First-principles data

MnCs2Br6 (space group Fm-3m); DFT-PBE; calculated band gap 0.90 eV